Simulation summary

formula & space group & case & method & remark & result \\
\hline
silicon carbide (SiC) & P6$_3$mc & Si substituting for C at the Si-core 30° basal Shockley partial dislocation, 4H polytype, Burgers vector 1/3⟨1-100⟩, line along ⟨11-20⟩, glide plane (0001), core structure: glide set, with its core atoms paired along the line, one defect per 12.3 Å of line & HSE06 on r2SCAN geometries & the same calculation in r2SCAN missed its lab check in Si & defect–dislocation interaction energy, attraction counted as positive, Fermi energy 0.72 eV above the valence band edge 1.41 eV; defect–dislocation interaction energy, attraction counted as positive, Fermi energy 2.96 eV above the valence band edge 1.41 eV \\
gallium arsenide (GaAs) & F$\bar{4}$3m & F interstitial at the As-core 90° Shockley partial dislocation, Burgers vector 1/6⟨112⟩, line along ⟨110⟩, glide plane (111), core structure: glide set, with the double-period reconstruction, one defect per 16.0 Å of line & HSE06 on r2SCAN geometries & the same calculation in r2SCAN missed its lab check in Si; includes the potential of a charged line, which depends on the cell & defect–dislocation interaction energy at defect charge q = -1, with attraction counted as positive 1.00 eV \\
Si & Fd-3m & Be on Si's site at the Lomer edge dislocation, Burgers vector 1/2⟨110⟩, line along ⟨110⟩, glide plane (001), core structure: 5/7 ring, one defect per 15.4 Å of line & r2SCAN meta-GGA & this method missed its lab check; the crystal between the cell's cores is strongly sheared & defect–dislocation interaction energy at defect charge q = -2, with attraction counted as positive 0.62 eV; defect–dislocation interaction energy at defect charge q = 0, with attraction counted as positive 0.81 eV \\